First-principles data

Within DD-PBE0 on HSE06 geometries, Au_Ga in zincblende gallium(III) phosphide (charge -1, spin 1/2, about Cs symmetry, nucleus: Ga with 4 P at 2.32 to 2.37 Å, 5.95 Å from the atom with the most spin) (remark: the isotropic part lacks core polarization) is found to have an A_iso(⁶⁹Ga) of 34.0 MHz and an anisotropic part (A∥ − a_iso)/2 of the ⁶⁹Ga hyperfine interaction of 3.96 MHz.